rev-vdW-DF2//r2SCAN+rVV10 run on GeCl₄ on hydroxylated monoclinic HfO₂(1̄11) with 2.3 terminal and 2.3 bridging OH per nm², coverage 0.76 per nm², reacted: split into GeCl3 (on Hf and O) and Cl (on Hf), 1 Ge-Cl bond opened (remark: not checked against measurements; other products may be lower) finished: adsorption energy of the reacted state relative to the gas-phase molecule (negative if exothermic) = -1.49 eV
harmonic transition-state theory on optB88-vdW//rev-vdW-DF2 run on the reaction SiH3SiH2* → SiH3* + SiH2* on Si-terminated MnP-type RhSi(011) (axes b < a < c) (remark: the same calculation in rev-vdW-DF2 missed its lab check on barriers; the saddle has no imaginary mode on a rigid slab; the saddle is mainly another motion than the bond's breaking) finished: log10 of the reverse rate coefficient in s⁻¹ per surface site at 300 °C, for unit coverages of the reacting species = 4.1
ωB97M-V//r2SCAN+rVV10 run on amorphous TiO₂ with 4.1×10¹⁴ OH/cm², reaction Ru(EtCp)(NC4H4) → RuC11H13N(H)* (in which the surface's O-H bond parts, with what it took from the surface in brackets; Ru(EtCp)(NC4H4) = (ethylcyclopentadienyl)(pyrrolyl)ruthenium), cell footprint 1.46 nm² (remark: not checked against measurements; one patch of a glass that a learned potential made) finished: reaction energy from the separated reactants to the adsorbed products = -1.78 eV
RPBE//r2SCAN+rVV10 run on fluorinated α-Al₂O₃(0001) with 15.3×10¹⁴ F/cm², reaction Al(hfac)2* + F* + Hhfac(g) → Al(hfac)3* + HF(g) at a top Al atom (originally bonded to 3 O and 3 F), simulation cell with a 1.37 nm² cross-section parallel to the surface (remark: not checked against measurements) finished: energy change on ligand uptake = 0.37 eV